{"compound": "O vacancy with added N near the amorphous SiO2/amorphous InGaZnO4 interface (model 2)", "system": "6.6 Å into the a-InGaZnO4 from interface 1", "method": "HSE", "remark": "one site in one model; a metastable level; a nearby site is lower; a lower state of another sort isn't counted; includes a wider rearrangement of the stack; this method missed its lab check", "ε(+1/0) − E_VBM, a-InGaZnO4 [eV]": 1.62}
{"compound": "O vacancy with 2 neighboring O replaced by 2 N, near the a-Al2O3/a-InGaZnO4 interface", "system": "2.4 Å into the a-InGaZnO4 from interface 1", "method": "r²SCAN", "remark": "one site in one model; one charge is only metastable; the glass itself may hold the carrier; a nearby site is lower; a lower state of another sort isn't counted; the defect moves or rebonds away from this site; includes a wider rearrangement of the stack; the same calculation in HSE06 missed its lab check", "ε(+2/+1) − E_VBM, a-InGaZnO4 [eV]": 2.29}